DFT results

Sc4GeAsS2 (P2/m) by DFT-r2SCAN => C46 14.4 GPa
MgSi2B12 (Pnma, no. 62) by DFT-r2SCAN => C11 380 GPa, C12 57.4 GPa, C13 58.2 GPa, C22 375 GPa, C23 59.8 GPa, C33 454 GPa